Simulation summary

w-aluminum nitride, indium substituting for aluminum (InAl), q = 0 by r²SCAN (remark: such values missed their lab check) -> initial-state N 1s binding-energy shift from the perfect crystal (mean over 3 atoms 2.1 Å from the defect's centre, the lower in value of 2 sorts there) 0.03 eV, initial-state N 1s binding-energy shift from the perfect crystal (one atom 2.1 Å from the defect's centre, the higher in value of 2 sorts there) 0.15 eV, initial-state N 1s binding-energy shift from the perfect crystal (one atom 3.1 Å from the defect's centre) 0.17 eV
beta-silicon nitride (P63/m), nitrogen vacancy (VN), q = -1, 3-fold coordinated N site, host N–Si bond lengths 1.73–1.74 Å by r²SCAN (remark: such values missed their lab check) -> initial-state N 1s binding-energy shift from the perfect crystal (one atom 2.6 Å from the defect's centre) -0.48 eV, initial-state N 1s binding-energy shift from the perfect crystal (mean over 2 atoms 2.7 Å from the defect's centre, the lower in value of 2 sorts there) -0.80 eV, initial-state N 1s binding-energy shift from the perfect crystal (mean over 2 atoms 2.7 Å from the defect's centre, the higher in value of 2 sorts there) -0.40 eV, initial-state N 1s binding-energy shift from the perfect crystal (mean over 2 atoms 2.8 Å from the defect's centre) -0.41 eV, initial-state N 1s binding-energy shift from the perfect crystal (mean over 2 atoms 3.1 Å from the defect's centre) -1.02 eV, initial-state N 1s binding-energy shift from the perfect crystal (mean over 2 atoms 3.2 Å from the defect's centre) -0.45 eV
wurtzite gallium nitride (P63mc), tantalum substituting for gallium (TaGa), q = +2 by r²SCAN (remark: such values missed their lab check) -> initial-state N 1s binding-energy shift from the perfect crystal (mean over 3 atoms 1.9 Å from the defect's centre, the lower in value of 2 sorts there) 1.31 eV, initial-state N 1s binding-energy shift from the perfect crystal (one atom 1.9 Å from the defect's centre, the higher in value of 2 sorts there) 1.38 eV, initial-state N 1s binding-energy shift from the perfect crystal (one atom 3.2 Å from the defect's centre) 0.92 eV
c-boron nitride, nitrogen-on-boron antisite (NB), q = 0 by r²SCAN (remark: such values missed their lab check) -> initial-state N 1s binding-energy shift from the perfect crystal (one atom 0.0 Å from the defect's centre) 2.61 eV, initial-state N 1s binding-energy shift from the perfect crystal (mean over 3 atoms 1.4 Å from the defect's centre) 2.00 eV, initial-state N 1s binding-energy shift from the perfect crystal (one atom 2.3 Å from the defect's centre) -2.81 eV, initial-state N 1s binding-energy shift from the perfect crystal (mean over 2 atoms 2.6 Å from the defect's centre) 0.10 eV